Calculated properties

* reduced-density amorphous InGaZnO4 (ρ = 4.75 g cm⁻³), O atom (neighbours In at 2.04 Å (which has 4 O), In at 2.13 Å (5 O), In at 2.18 Å (6 O); 3.41 Å from the defect) at an O vacancy (charge +1; the missing O was bonded to 3 In; nearest metals In at 2.1 Å, In at 2.3 Å, In at 2.5 Å, Ga at 3.2 Å and Zn at 3.6 Å): HSE06 on r2SCAN geometries (remark: a learned potential made the glass; it may ionize in a larger cell; this form is never the stable one in HSE06) net s spin on the atom (in its PAW sphere) 0.007 electrons, net p spin on the atom (in its PAW sphere) 0.020 electrons
* gaseous COS, name: carbonyl sulfide: B2GP-PLYP-D3(BJ)//ωB97X-D3(BJ) (remark: not checked against measurements; the ion is at best metastable) adiabatic electron affinity -0.09 eV, anion vertical detachment energy 1.35 eV
* β-N4Si3, germanium-on-silicon substitution, atoms exchanged with reservoirs of the pure elements: rev-vdW-DF2 with HSE06 band edges (remark: not checked against measurements) formation energy with Fermi level in mid gap 2.78 eV, most stable charge with Fermi level in mid gap 0.00 e
* the gas-phase dissociative electron attachment e⁻ + SF5Br → SF5 + Br⁻: r2SCAN-D4//ωB97X-D3(BJ) (remark: not checked against measurements) thermochemical threshold energy at 0 K -1.55 eV